Calculated properties

formula, symmetry, theory, result
orthorhombic C2H8AgAsF6N2, Pnma, r²SCAN+rVV10, EFG V_zz (Ag) -25.3 ×10²¹ V/m²; (V_xx − V_yy)/V_zz at the Ag site 0.09; EFG V_zz (C) 2.63 ×10²¹ V/m²; (V_xx − V_yy)/V_zz at the C site 0.30; EFG V_zz (As) -0.84 ×10²¹ V/m²; (V_xx − V_yy)/V_zz at the As site 0.05
ScZrIn, P63/mmc, r2SCAN, EFG V_zz (Sc) 1.99 ×10²¹ V/m²; (V_xx − V_yy)/V_zz at the Sc site 0.00; magnitude of C_Q(Sc) 10.6 MHz; highest pure quadrupole resonance frequency of scandium 2.27 MHz; EFG V_zz (Zr) -2.96 ×10²¹ V/m²; (V_xx − V_yy)/V_zz at the Zr site 0.38
monoclinic Tl2Mn2TiS6, C2/m, r2SCAN, EFG V_zz (Tl) -11.7 ×10²¹ V/m²; (V_xx − V_yy)/V_zz at the Tl site 0.08; EFG V_zz (Mn) 0.36 ×10²¹ V/m²; (V_xx − V_yy)/V_zz at the Mn site 0.72; magnitude of C_Q(Mn) 2.86 MHz; highest pure quadrupole resonance frequency of manganese 0.794 MHz
cubic CrTeS, F-43m, r2SCAN, EFG V_zz (S) -3.75 ×10²¹ V/m²; (V_xx − V_yy)/V_zz at the S site 0.76; magnitude of C_Q(S) 6.29 MHz; highest pure quadrupole resonance frequency of sulfur 3.43 MHz